With r2SCAN+rVV10, we obtain for ordered CuIn0.5Al0.5Se0.5S1.5 (P1, No. 1) an E_f of -0.75 eV per atom. With DFT-r2SCAN, we obtain for the (010) surface of Al16Ti7TcO40 (Fmm2) a surface energy γ of 2.75 J m⁻².